1. Hf₃Lu₄Se₁₂ (C2/m, no. 12): r²SCAN+D4 heat of formation -1.79 eV/atom
2. FGa (P4/nmm, no. 129): r²SCAN heat of formation -1.63 eV/atom
3. O₅TiW (P2₁, no. 4): GGA-PBEsol heat of formation -2.48 eV/atom
4. orthorhombic GeS (Pnma): rev-vdW-DF2 heat of formation -0.30 eV/atom; vs experiment: formation enthalpy = -69 kJ/mol (orthorhombic)
5. AuBa₁₆O₂₄Zr₃ (P1̄, no. 2): r²SCAN0 heat of formation -2.87 eV/atom
6. Se₄Te₂W₃ (P3m1, no. 156): r²SCAN+rVV10 heat of formation -0.40 eV/atom
7. Mg4CdO5 (C2/m): r²SCAN heat of formation -2.59 eV/atom
8. AlCuP₄Sn₂ (Pmn2₁, no. 31): r²SCAN+rVV10 heat of formation -0.26 eV/atom
9. HgI₃Li (P1, no. 1): r²SCAN+rVV10 heat of formation -0.72 eV/atom
10. O₆Tl₂W (Aea2, no. 41): r²SCAN heat of formation -1.42 eV/atom
11. ZrSnSeS2 (Pnma): r²SCAN+rVV10 heat of formation -1.26 eV/atom
12. Mg3Sc7N9 (Amm2): r²SCAN heat of formation -1.73 eV/atom
13. Li₅Mo₇N₁₂ (Cmc2₁, no. 36): r²SCAN heat of formation -0.77 eV/atom
14. As₆KTe₂Th₃Y₄ (P2/m, no. 10): r²SCAN heat of formation -1.69 eV/atom
15. Al₄CuNa₃O₈ (P1, no. 1): HSE heat of formation -2.51 eV/atom
16. Mg₁₁S₁₆TiZn₄ (P1, no. 1): r²SCAN heat of formation -1.43 eV/atom